Computed values

Compound, Space group, Functional, Enthalpy of formation [eV/atom]
La5Te4, I4/m, DFT (r2SCAN), -1.54
silicon monoselenide, Cmc2_1, r2SCAN+rVV10, -0.33
Ni2TiGe, P63/mmc, DFT (r2SCAN), -0.55
Bi5Y3O12, Fmm2, DFT (r2SCAN), -2.22